{"compound": "orthorhombic ScY₂O₃Cl₃", "space_group": "Cmme, no. 67", "method": "r2SCAN+D4", "density [g/cm³]": 4.20, "energy above competing phases [meV/atom]": 42}